{"formula": "an adlayer of CH3C on Al-terminated Al3Ta(110)", "case": "1.4 nm² cell", "xc": "rev-vdW-DF2", "remark": "the surface itself rearranges; lies above a mixture of thinner and denser layers in rev-vdW-DF2", "work function for an areal density of 8.6 adsorbates per nm² [eV]": 3.50}
{"formula": "gas-phase reaction Ti(CH3)2Cp2 → Ti(CH2)Cp2 + CH4", "xc": "transition-state theory on ωB97M-V//PBE0-D3(BJ) with Lindemann falloff", "remark": "this method missed its lab check on main-group rates; unsure, as CCSD(T) disagrees", "log10 of the first-order rate constant in s⁻¹ at 300 °C under 100 Pa of N₂": -0.7}
{"formula": "Ta₂O₅ (amorphous)", "case": "one Ar atom, at one cell's bottleneck, centred 1.24 Å from the nearest atom of the undisturbed glass, closest contact Ar to O 2.64 Å", "xc": "transition-state theory on r2SCAN+rVV10", "remark": "not checked against measurements; a learned potential made the glass; bonds of the glass change; one of the path's saddles is unconfirmed, so the barrier may be too low; uncertain by an order of magnitude or more; a real film may be far more permeable", "common logarithm of that cell's permeation coefficient in mol/(m s Pa) for a dilute gas at 25 °C": -78.3, "common logarithm of that cell's permeation coefficient in mol/(m s Pa) for a dilute gas at 200 °C": -54.5, "common logarithm of that cell's permeation coefficient in mol/(m s Pa) for a dilute gas at 400 °C": -42.4}
{"formula": "cubic zinc selenide", "case": "(Hᵢ–N_Se) defect complex, charge 0, C3v symmetry, local vibrational mode: the 4th highest of 4", "xc": "r2SCAN", "mode kinetic energy fraction on the defect N": 0.78, "mode kinetic energy fraction on the defect H": 0.05, "largest single-atom fractional contribution to the mode kinetic energy among the 3 Zn neighbors 1.99 Å away from the N of the defect": 0.05, "fraction of the mode's kinetic energy on a Zn atom 1.99 Å from the defect's N atom (2nd largest fraction among 3 such atoms)": 0.05, "kinetic energy fraction of the mode localised on the 3rd largest contributor of the 3 Zn neighbours at 1.99 Å from the defect N": 0.05, "vibration angle of the defect's N atom from a ⟨111⟩ direction [°]": 0}
{"formula": "wurtzite ZnO(101̄0) (initially clean) at a coverage of 6.0 HCl/nm²", "case": "reaction HCl(g) → HCl(surface, split or whole), 1.34 nm² cell", "xc": "RPA@PBEsol//r2SCAN+rVV10", "remark": "not checked against measurements", "mean ΔE_rxn from zero up to this coverage [eV]": -1.82}
{"formula": "Rh₂Si(111) slab", "sg": "Pnma", "case": "outer planes as cut: Si/Si/Rh/Rh at depths of 0.0/0.2/0.3/0.5 Å, axes: 5.5 × 3.9 × 7.4 Å", "xc": "rev-vdW-DF2", "remark": "not checked against measurements", "surface energy γ (at mid-range chemical potentials) [J/m^2]": 2.27, "surface energy γ (Si-poor limit) [J/m^2]": 2.48, "surface energy γ (Si-rich limit) [J/m^2]": 2.06}
{"formula": "amorphous InGaO_x (In/Ga = 1/5)", "case": "In atom (bonded to 6 O at 2.09 to 2.54 Å), defect-free, quenched sample 1", "xc": "LAK on r2SCAN geometries", "remark": "such values missed their lab check, which had only other elements; a learned potential made the glass; the sign means little, as η is near 1", "quadrupole coupling constant C_Q of ¹¹⁵In [MHz]": -166}
{"formula": "otherwise clean Si₀.₅Ge₀.₅(001)-(2×1) coherently strained to Si (−2.0% strain)", "case": "reaction GeH2* → GeH* + H* (decomposition of an adsorbed fragment; the group's H moves to a surface Ge atom that is bonded to its site) bridging neighbouring atoms of two dimers in one row (Si and Si), 2.36 nm² cell", "xc": "rev-vdW-DF2//r2SCAN+rVV10", "remark": "not checked against measurements; a state with two lone dangling bonds may have a lower, spin-polarized form; one random arrangement of the alloy; other bonds change too", "E_rxn [eV]": -0.23}
{"formula": "amorphous In-Ga-Zn oxide (In:Ga:Zn = 1:1:2)", "case": "O atom (of a hydroxyl; neighbours Zn at 1.96 Å (which has 4 O), In at 2.13 Å (5 O); H at 0.979 Å; 0.98 Å from the defect) at interstitial H (charge +1; as a hydroxyl; nearest metals Zn at 2.3 Å, In at 2.5 Å, Zn at 2.6 Å, In at 2.7 Å and Zn at 3.2 Å)", "xc": "r2SCAN ΔSCF", "remark": "a learned potential made the glass; without the cell's charged background, about 0.2 eV higher per unit of positive charge", "ΔE_B(O 1s) with respect to the pristine-film O average [eV]": 0.82}
{"formula": "the gas-phase reaction Ru(C2H5)Cp(CO)2 + Si(OH)(NH2)3 → Ru(OSi(NH2)3)(C2H5)(CO)2 + CpH", "case": "second reactant: a molecular model of a silanol on nitride; surface modeled: silicon nitride", "xc": "ωB97M-V//ωB97X-D3(BJ)", "remark": "not checked against measurements; the new group bends back onto the metal, which a surface may not allow", "Δ_rH(298 K) [kJ/mol]": 100.0, "Δ_rG(100 °C, 1 bar) [kJ/mol]": 106.6, "Δ_rG(200 °C, 1 bar) [kJ/mol]": 109.1, "Δ_rG(300 °C, 1 bar) [kJ/mol]": 111.8, "Δ_rG(400 °C, 1 bar) [kJ/mol]": 114.7}
{"formula": "wurtzite AlN", "sg": "P63mc", "case": "interstitial Zn, charge +2, no free-carrier scattering, 1e20 defects/cm³, averaged over directions", "xc": "r2SCAN + T-matrix and Boltzmann transport", "remark": "this method missed its lab check on dopants that give free carriers; the defect's scattering is probably a little low", "κ_L (300 K, boundary MFP 20 nm) [W/m·K]": 25.8, "κ_L (300 K, boundary MFP 100 nm) [W/m·K]": 49.7, "κ_L (300 K, boundary MFP 1000 nm) [W/m·K]": 75.8}
{"formula": "trigonal yttrium oxyfluoride", "case": "W_Y defect", "xc": "r2SCAN with HSE06 band edges", "remark": "spin-orbit coupling matters here, and is left out; less sure for a partly filled d or f shell; a charge may not be stable; an unsure finite-size correction; the carriers may be the host's own; the host's gap may be too narrow", "(−3/−4) CTL above the VBM [eV]": 6.55, "(−3/−4) CTL below the CBM [eV]": 0.09}
{"formula": "amorphous HfO₂ film surface with an areal OH density of 6.7/nm²", "case": "reaction Hf(NMe2)4 → HfC8H24N4(H)* (in which the surface's O-H bond parts, with what it took from the surface in brackets; Hf(NMe2)4 = tetrakis(dimethylamido)hafnium) at a full inhibitor layer of ethanol (bound by EtOH + OH* → C2H5O* + H2O; 5.9 per nm²), 1.19 nm² cell", "xc": "ωB97M-V//r2SCAN+rVV10", "remark": "not checked against measurements; a product has no bond to the surface, and might desorb; one patch of a glass that a learned potential made", "reaction energy with the products still adsorbed, referenced to the separated reactants [eV]": 0.70}
{"formula": "clean (110) surface of RuAl", "case": "surface Ru atom (bonded to 6 Al and 4 Ru, and to Cl and Nb of the adsorbate; 0.2 Å above the adsorbate-free surface's top heavy atom) beside reacted NbCl5 (split into Cl3Nb (on Al and Ru) and 2 × Cl (on Al and Ru)), coverage 1.00 per nm²", "xc": "r2SCAN ΔSCF on r2SCAN+rVV10 geometries", "remark": "its lab check passed, but had no case like this; other products may be lower", "ruthenium 3d5/2 core-electron binding energy shift (ΔCEBE) from the same level in the substrate [eV]": 0.34, "Ru 3d5/2 CLS in the initial-state approximation, relative to the substrate peak [eV]": 0.34, "ΔBE_final(Ru 3d5/2) vs. substrate peak [eV]": 0.00}
{"formula": "Ge (Fd-3m) with Sb on 3.12% of the Ge sites (1.4×10²¹ cm⁻³)", "case": "periodic array of neutral dopants, at the undoped r2SCAN lattice, no spin-orbit coupling, conduction band edge taken at L", "xc": "r2SCAN", "remark": "the same calculation in HSE06 missed its lab check; the band edge that is followed isn't the host's outermost in this method", "computed energy gap change due to doping, between the band edges of host character [eV]": 0.008}
{"formula": "hydrolytic cleavage of the Si-O bond in aqueous Si(CH₃)₂(OH)-OSi(OH)₃ (a cluster representing a low-k OSG dielectric)", "case": "3 further explicit waters, in pure water, an alternative to the lowest path found, associative path", "xc": "ωB97M-V/SMD//B3LYP-D4", "remark": "this method missed its lab check", "Gibbs energy of activation at 25 °C taken as the largest increase from the reactants or any preceding minimum [kJ/mol]": 132.0}
{"formula": "neutral Ca atom interacting with a neutral Hg atom in vacuum", "case": "lowest electronic state found, relative to the separate atoms", "xc": "scalar-relativistic Hartree-Fock", "remark": "not checked against measurements", "V(r = 2.2 Å) [eV]": 3.663, "V(r = 2.4 Å) [eV]": 2.246, "V(r = 2.6 Å) [eV]": 1.476, "V(r = 2.8 Å) [eV]": 0.896, "V(r = 3 Å) [eV]": 0.558, "V(r = 3.25 Å) [eV]": 0.334}
{"formula": "Ta(CH₃OH)(CH₃O)(NH) adsorbed on the N-terminated (101̄1) surface of ε-TaN", "xc": "rev-vdW-DF2", "remark": "this method missed its lab check", "formation energy referenced to solid Ta and gas-phase CH₄, H₂O, NH₃ and H₂ [eV]": -1.86}
{"formula": "θ-alumina", "sg": "C2/m", "case": "(V_Al–Si_Al) defect complex, in the lowest form on its migration path", "xc": "HSE06", "remark": "a rival form or path lies close; not checked against measurements", "lowest diagonal component of the elastic dipole tensor in its principal axes, for charge state -2 and a Fermi level at the valence band edge (positive if it swells the crystal) [eV]": -19.2, "P_2 (principal elastic dipole components ordered P_1 ≤ P_2 ≤ P_3, positive = expansive), q = -2, E_F = E_VBM [eV]": 0.8, "largest eigenvalue of the defect force-dipole tensor at charge -2, with the Fermi level at the valence band edge (positive when the defect expands the lattice) [eV]": 6.6}
{"formula": "aqueous conversion of [Cu(C7H4O3)(H2O)4] (octahedral, doublet, ligand bound by 1 carboxyl O and 1 phenolic O) to [Cu(C7H4O3)(H2O)2] (square planar, doublet, ligand bound by 1 carboxyl O and 1 phenolic O)", "case": "balanced by liquid water; ligand, in any protonation state: salicylate", "xc": "LC-ωPBE-D3(BJ)/SMD//B3LYP-D4 with no outer waters", "remark": "not checked against measurements", "change in standard Gibbs free energy at 25 °C [kJ/mol]": -9.5}
{"formula": "Br atom transfer from adsorbed MoOBr₄ to the Si-terminated Mo₃Si(110) surface, leaving MoOBr₃*", "xc": "r2SCAN+rVV10//rev-vdW-DF2", "remark": "the same calculation in rev-vdW-DF2 missed its lab check", "activation energy (E_a) relative to the adsorbed reactant state [eV]": 0.10, "TS energy vs. gas-phase reactant [eV]": -3.91}
{"formula": "a 5-layer stack of WSe2 in AbA BcB AbA BaB AcA stacking", "case": "sites lettered from the bottom, anions in capitals", "xc": "rev-vdW-DF2 with spin-orbit coupling", "remark": "not checked against measurements", "E_VBM(Γ) − E_vac (top side) [eV]": -5.068, "layer 1 contribution to the VBM (layers counted from the bottom) [%]": 8, "layer 2 contribution to the VBM (layers counted from the bottom) [%]": 36, "layer 3 contribution to the VBM (layers counted from the bottom) [%]": 34, "layer 4 contribution to the VBM (layers counted from the bottom) [%]": 18, "layer 5 contribution to the VBM (layers counted from the bottom) [%]": 4}
{"formula": "one added water molecule (whole or as two hydroxyls) in amorphous In-Zn oxide (In:Zn = 1:1)", "case": "at a site beside a void where it rests at charge 0 as two hydroxyls, with O bonded to Zn at 1.96 Å, In at 2.11 Å, and O bonded to In at 2.22 Å, In at 2.23 Å, In at 2.55 Å, Fermi level at the conduction band minimum, against water vapour", "xc": "HSE06 (relaxed in HSE06)", "remark": "a learned potential made the glass; not checked against measurements, and a related check on crystals missed; without dispersion; one site in one model", "E^f (q = 0) [eV]": -0.94}
{"formula": "vacancy-compensated Mn-doped Pca2₁ ZrO₂, Mn on 3.12% of cation sites and vacancies on 1.56% of O sites", "case": "stress-free, one quasi-random Zr31MnO63 cell, lowest unconstrained path found for polarization reversal in 32 formula units", "xc": "r2SCAN", "remark": "not checked against measurements", "energy barrier for polarization reversal [meV per formula unit]": 30.2}
{"formula": "amorphous InZnO_x (In/Zn = 1/5)", "case": "O atom (of those within 4 Å) whose 1s level changes most at an O vacancy (charge 0)", "xc": "LAK ΔSCF on r2SCAN geometries", "remark": "not checked against measurements; a learned potential made the glass; some sites may ionize in a larger cell", "mean shift in O 1s core-electron binding energy (ΔCEBE) across 8 sites, measured from the oxygen average in the defect-free film [eV]": 0.09, "O 1s BE shift vs. the defect-free film's O mean (lowest of 8 sites) [eV]": -0.56, "shift in O 1s core-electron binding energy (ΔCEBE) from the O average of the film without defects, maximum of 8 sites [eV]": 0.51, "intersite spread in the chemical shift of the O 1s photoelectron binding energy (1σ, 8 sites) [eV]": 0.31, "site-averaged oxygen 1s core-electron binding energy shift (ΔCEBE) for the 3 sites bonded to 1 indium and 3 zinc atoms, relative to the oxygen mean in the defect-free film [eV]": 0.32, "O 1s XPS binding-energy shift from the element's average in the defect-free film (mean over the 3 sites 4-fold coordinated by Zn) [eV]": 0.06}
{"formula": "bare copper(111)", "case": "HfCl4 adsorbed on a full inhibitor layer of butylamine (bound by BuNH2 → C4H10N* + ½ H2; 6.1 per nm²), less one molecule per cell,, 1.48 nm² cell", "xc": "r2SCAN+rVV10", "remark": "not checked against measurements; the adsorbed precursor has a lower state, perhaps behind a barrier", "molecular adsorption energy (negative if bound) [eV]": -0.46}
{"formula": "interfacial W in the Mo(110)/N-TaN(0001) coincidence interface (N-terminated TaN, WC structure type)", "case": "one solute atom per 1.05 nm², matched at 15:14 surface cells, rotated by 0.4°, TaN strained by 1.4% and -0.7%", "xc": "RPBE", "remark": "the same calculation in r2SCAN missed its lab check; an idealized interface, with no sites tried inside the TaN; the fracture surfaces are metastable", "Rice-Wang change in work of separation per solute atom, solute on the TaN fracture surface (negative if embrittling) [eV]": -0.40}
{"formula": "cation–anion codoped Pca2₁ HfO₂ (Y on 12.5% of cation sites, F on 6.25% of anion sites)", "case": "stress-free, one quasi-random Hf28Y4O60F4 cell, single domain, axis 1 the long one and 3 along the polarization as counted from fluorite", "xc": "r2SCAN", "remark": "not checked against measurements", "C44 [GPa]": 87, "C55 [GPa]": 85, "C66 [GPa]": 120}
{"formula": "Cl-substituted β-Ga₂O₃ (C2/m, Cl on O sites, Cl/(Cl+O) = 2.78 at.%, 1.6×10²¹ cm⁻³)", "case": "periodic array of neutral dopants, site beside 3 Ga (1 of them tetrahedral), at the undoped r2SCAN lattice, site symmetry m, no spin-orbit coupling", "xc": "r2SCAN", "remark": "the same calculation in HSE06 missed its lab check", "computed energy gap change due to doping, between the band edges of host character [eV]": -0.004}
{"formula": "Ti₂AlC", "sg": "P6₃/mmc", "case": "Ru diffusing by the vacancy mechanism, on Al's site, paired with a vacancy of Al", "xc": "PBEsol on r2SCAN geometries", "remark": "the same calculation in r2SCAN missed its lab check; a lower path may be missing; diffusion in real samples may be far faster", "activation energy for diffusion including the vacancy formation energy relative to bulk aluminum [eV]": 3.59}
{"formula": "aqueous conversion of [Cu(S2O3)(H2O)3]⁻ (roughly seesaw, singlet, ligand bound by 1 S) to [Cu(S2O3)(H2O)]⁻ (linear, singlet, ligand bound by 1 S)", "case": "balanced by liquid water; ligand, in any protonation state: thiosulfate", "xc": "ωB97M-V/SMD//B3LYP-D4 with no outer waters", "remark": "not checked against measurements", "change in standard Gibbs free energy at 25 °C [kJ/mol]": -4.1}
{"formula": "monoclinic zirconia", "case": "Sb_Zr defect, charge 0, spin 1/2, about C1 symmetry, nucleus: Zr with 7 O at 2.05 to 2.28 Å, 3.89 Å from the atom with the most spin", "xc": "DD-PBE0 on HSE06 geometries", "remark": "this charge is never the stable one; the isotropic part is numerically unsure by about 3 MHz; the isotropic part lacks core polarization", "a_iso(⁹¹Zr) [MHz]": -5.96}